compound & symmetry & theory & bulk modulus [GPa] \\
\hline
Tl$_2$Cu$_2$HfS$_4$ & C2/m, #12 & r²SCAN & 49 \\
InSbSe & Pnma & r²SCAN+rVV10 & 29 \\